Simulation summary

* gaseous FeF2(CO)4, name: tetracarbonyldifluoroiron: ωB97M-V//ωB97X-D3(BJ) (remark: not checked against measurements; far from the other functionals; a ground state's spin is unsure) vertical electron affinity 0.80 eV, adiabatic electron affinity (the anion is rearranged) 1.96 eV